{"compound": "Sr2Cu4SnGe3", "space_group": "P-4m2, #115", "method": "DFT (r2SCAN)", "nearest neighbours (Cu–Ge) [Å]": 2.46, "nearest neighbours (Cu–Sn) [Å]": 2.62, "nearest neighbours (Sr–Cu) [Å]": 3.27}
{"compound": "C4H9NO4S", "space_group": "Pc", "method": "r2SCAN+rVV10", "nearest neighbours (H–N) [Å]": 1.03, "nearest neighbours (H–O) [Å]": 1.04, "nearest neighbours (C–H) [Å]": 1.09, "nearest neighbours (C–O) [Å]": 1.22, "nearest neighbours (C–S) [Å]": 1.80}